r2SCAN+rVV10 run on hydroxylated monoclinic ZrO2(-111), with 4.5 bridging OH per nm², reaction [C2H5O]* + HfCl4 → Cl* + [C2H5O]HfCl3* at a full inhibitor layer of ethanol (bound by EtOH + OH* → C2H5O* + H2O; 4.5 per nm²), 1.33 nm² cell (remark: not checked against measurements; other bonds change too; the separated products may be too high) finished: reaction energy (from the separated reactants to the separated products) = -0.27 eV
optB88-vdW//r2SCAN+rVV10 run on bare NiSi(010), in the setting Pnma, whose b is the shortest axis, reaction MoCl5 → MoCl4* + Cl* at a full inhibitor layer of (dimethylamino)trimethylsilane (bound by SiMe3(NMe2) → SiC5H14N* + ½ H2; 0.9 per nm²), 1.13 nm² cell (remark: not checked against measurements; other bonds change too; the slab has a lower form) finished: reaction energy (from the separated reactants to the adsorbed products) = -3.54 eV
r2SCAN+rVV10//rev-vdW-DF2 run on surface reaction CHCHCCHO_ads → CHCHCCO_ads + H_ads on single-crystal Ir(111) (remark: not checked against measurements) finished: reaction energy (each species adsorbed separately) = -0.01 eV
r2SCAN+rVV10//rev-vdW-DF2 run on the reaction SiBr2CH3* → SiBrCH3* + Br* on Si-terminated C54-TiSi2(111) (remark: not checked against measurements) finished: reaction energy (each species adsorbed separately) = -0.12 eV
optB88-vdW//rev-vdW-DF2 run on reaction MoCp(CO)* → Mo(CO)* + (Cp)* on Mo(111) (remark: this method puts whole depositions too far uphill) finished: reaction energy (each species adsorbed separately) = 0.17 eV
optB88-vdW//rev-vdW-DF2 run on splitting of chemisorbed CCCC(CF2)O into adsorbed CCCC(CF)O and a fluorine adatom on Al-terminated θ-CuAl2(001) (remark: not checked against measurements; the surface itself rearranges) finished: reaction energy (each species adsorbed separately) = -1.71 eV
rev-vdW-DF2 run on Ir(CH2CHCH2)(CO)3* dissociation into Ir(CO)3* and CH2CHCH2* on the Al/Ir-terminated IrAl(110) surface (remark: this method puts whole depositions too far uphill) finished: reaction energy (each species adsorbed separately) = -0.46 eV
r2SCAN+rVV10//rev-vdW-DF2 run on reaction cyclo[C(CH2CH3)CH(O)CHCHCHCH]* → PhEt* + O* on Ru(10-15), PhEt: ethylbenzene (remark: not checked against measurements) finished: reaction energy (each species adsorbed separately) = -1.53 eV